First-principles data

Y₄SiSb₂ [I4̄2d], Pb dopant on a Sb site (Pb_Sb), 1 in 8
functional: hybrid DFT (HSE06)
substitutional energy: 1.1 eV

Ge₄TeS₃Se₄ [P1]
functional: PBEsol+D3(BJ)
remark: doubtful: it includes the strain energy of another functional's geometry
alloy formation enthalpy from the P21/c parent compounds GeSSe and GeTeSe: 15.31 meV atom⁻¹

ZrSc₂O [Cmmm]
functional: MACE-MPA-0 (machine-learned potential)
remark: without LO-TO splitting
highest-frequency Γ mode without LO–TO splitting: 425 cm⁻¹

Ag₂Au [Immm], Cd dopant on an Au site (Cd_Au), 1 in 9
functional: hybrid DFT (HSE06)
electronic DOS in a window of about ±0.4 eV centered on the Fermi energy: 0.269 states/eV per atom

TiZr₂N [Immm], neutral Ti self-interstitial (Tiᵢ), 36-atom cell
functional: DFT (r2SCAN)
electronic DOS in a window of about ±0.4 eV centered on the Fermi energy: 0.723 states/eV per atom

γ-Li₃PS₄, Br dopant on a S site (Br_S) (site 2 of 3), 1 in 16
functional: DFT (PBEsol)
substitutional energy: 0.4 eV

Zr₂HfS₄Se₂ [P3̄m1]
functional: HSE06+D3(BJ)
theoretical largest eigenvalue gap in the neighborhood of the Fermi level: 1.246 eV
theoretical energy separation between the highest filled and lowest empty states: 1.246 eV

Sn₂AgAu₇Sb₂ [C2/m], neutral Au monovacancy (V_Au) (12-fold site), 24-atom cell, from the pure elements
functional: DFT (r2SCAN)
remark: doubtful: it includes the strain energy of another functional's geometry
defect formation enthalpy ΔHf: 0.7 eV

Sn₂GeSi₃C₂ [Pm]
functional: hybrid DFT (HSE06)
theoretical band-gap energy: 0.0 eV

HgZn₂Se₃ [P1]
functional: rev-vdW-DF2
harmonic mean of the directional hole effective masses: 0.521 mₑ

RhCuSrSb₂(100) surface [P4/nmm], 6.8 Å film
functional: v2-sregTM
electronic DOS in a window of about ±0.2 eV centered on the Fermi energy: 0.559 states/eV per atom

PbHgEu(101̄0) surface [P6₃mc], 12.9 Å film
functional: DFT (r2SCAN)
magnetic moment per atom: 2.4 μB per atom

Ti₄GeC₂Bi(112̄0) surface [P6̄m2], 6.3 Å film
functional: DFT (r2SCAN)
mean NN distance: 2.221 angstrom
film thickness (nucleus to nucleus): 5.988 angstrom
closest atom–atom distance: 2.000 angstrom

ReSrF₆(001) surface [Fm3̄m], 13.0 Å film
functional: HISS
ionization potential (IP): 7.6 eV

InMg₆Ba₂(100) surface [C2/m], 10.6 Å film
functional: DFT (PBEsol)
remark: doubtful
electronic DOS in a window of about ±0.2 eV centered on the Fermi energy: 0.737 states/eV per atom

Nb₂Zr₂C₃ [R3m], neutral C monovacancy (V_C) (site 3 of 3), 28-atom cell
functional: vdW-DF3-opt1
electronic DOS in a window of about ±0.4 eV centered on the Fermi energy: 0.512 states/eV per atom